Computed values

Sr2CaAlO4F in Ima2, (010) surface | r2SCAN | surface energy γ 1.11 J/m2
Ba7U7O24 in P1, No. 1 | r²SCAN+U | volume per atom 17.5 Å3/atom
Ca5Si2N6 in C2/m, No. 12 | HSE06 | HSE06 conduction-band complexity factor 2.6 | m_e* (HSE06, lightest direction) 0.39 m0 | HSE06 electron effective mass along the heaviest direction 6.13 m0 | minimum vertical separation between the two lowest conduction bands near the CBM (HSE06) 0.10 eV | assured n-type complexity factor calculated with the HSE06 hybrid functional 1 | assured HSE06 electron DOS effective mass 0.60 m0
Mo2Si in I4/mcm, No. 140, (112) facet | r2SCAN | work function φ 4.16 eV
SrAl2SiO3N2 in P2_12_12_1, No. 19 | HSE06 | calculated E_g 5.29 eV
ordered CdTe0.25Se0.5S0.25 in I-42m, No. 121 | r²SCAN+rVV10 | ΔH_f -0.68 eV per atom
CuNbO3 in Cmcm, No. 63 | HSE06 | calculated E_g 1.31 eV; vs experiment: CuNbO3 (phase not stated): band gap = 2.0 eV (approximate)
BiInTe in Pnma, No. 62 | r2SCAN | high-frequency dielectric constant ε_∞ (r2SCAN) 14.46